Calculated properties

r2SCAN predicts that LaMg₄Cu intermetallic in P6̄2m has an energy of formation of -0.13 eV/atom.